Crystal  Space group  Case  Theory  Remark  Result
zinc-blende InP  F-43m  In on P's site, charge +2, spin 1, about C3v symmetry  DD-PBE0 on HSE06 geometries  the ground state is unsure  total spin population on the In atoms 1.28 electrons; total spin population on the P atoms 0.71 electrons
bixbyite In2O3  Ia-3, #206  complex of a magnesium atom occupying an indium lattice site and a silicon atom occupying an indium lattice site (Mg_In–Si_In), +1 charge state, spin-1/2, at In sites with 6 and 6 O neighbors at average distances of 2.18 and 2.19 Å respectively, near-C1 symmetry  r2SCAN on HSE06 geometries  a lower, rearranged state exists  total spin population on the In atoms -0.02 electrons; total spin population on the Mg atoms -0.01 electrons; total spin population on the O atoms 1.03 electrons; total spin population on the Si atoms -0.01 electrons